{"formula": "P-doped 2H-MoS₂ (P63/mmc, 6.25% of S sites substituted, 2.3×10²¹ cm⁻³)", "case": "layered bulk, neutral dopants in a periodic supercell, undoped r2SCAN+rVV10 lattice parameters, without SOC", "xc": "LAK on r2SCAN+rVV10 geometries", "remark": "not checked against measurements", "change in energy with doping of the lowest level arising from valence band edge splitting [eV]": -0.630, "spectral weight carried by the lowest component of the split valence band maximum [%]": 14, "doping-induced shift of the second-lowest VBM-derived level [eV]": 0.315, "spectral weight w of the second-lowest-lying state split from the VB edge [%]": 82}
{"formula": "clean Si-Co-Si trilayer-terminated CoSi₂(111)", "case": "surface Co atom (bonded to 7 Si, and to C of the adsorbate; 0.4 Å below the adsorbate-free surface's top heavy atom) beside reacted CF3COOH (split into OH (on Co and Si) and C2F3O (on Co and Si)), adsorption density 0.91 nm⁻²", "xc": "r2SCAN ΔSCF on r2SCAN+rVV10 geometries", "remark": "its lab check passed, but had no case like this; its calibration, in a metal, may not carry over; other products may be lower", "Co 2p3/2 core-electron binding energy (CEBE) from EF on a scale anchored to one measured line [eV]": 779.03}